| formula | case | theory | remark | result |
|---|---|---|---|---|
| methylated amorphous SiO2 (a model of SiOCH), with 2.8 Si-CH3 and 1.4 OH per nm² | NH3 adsorbed on a full inhibitor layer of acetic acid (bound by AcOH + OH* → C2H3O2* + H2O; 0.7 per nm²), 1.45 nm² cell, gas at 10 Pa | transition-state theory on rev-vdW-DF2//r²SCAN+rVV10 | r2SCAN+rVV10 missed its lab check on layers' densities and losses; one patch of a glass that a learned potential made; the slab may have a lower form | common logarithm of the fraction of sites occupied by the intact molecule at equilibrium at 250 °C, disregarding reactions -10.2 |
| amorphous Al$_2$O$_3$ with 7.2×10¹⁴ OH/cm² | WF6 adsorbed on a full inhibitor layer of bis(dimethylamino)dimethylsilane (bound by SiMe2(NMe2)2 + H* → SiC4H12N* + C2H7N; 1.8 per nm²), less one molecule per cell,, A = 1.11 nm², P = 10 Pa | transition-state theory on r²SCAN+rVV10 | not checked against measurements; one patch of a glass that a learned potential made; the slab has a lower form; with estimated vibrations | common logarithm of the fraction of sites occupied by the intact molecule at equilibrium at 400 °C, disregarding reactions -5.9 |